Computed values

AuGaBi2 (space group P3m1) by PET-OMat-S (machine-learned potential) => volume 34 Å³ per atom
NbWTaSi6 (space group I4mm) by PET-OMat-S (machine-learned potential) => lowest optical phonon at the zone centre (negative if imaginary) 106.4 cm⁻¹
WMo5N6 (space group C2/m), [100], [010] shear strain component = +4.5% by PBE => density of states within about 0.4 eV of the Fermi level 0.489 states/eV per atom, energy relative to the unstrained cell 16.25 meV/atom, shear stress 11.49 GPa
InGa5N6 (space group Cm) by PBEsol => hole mass (harmonic mean over directions) 0.396 m_e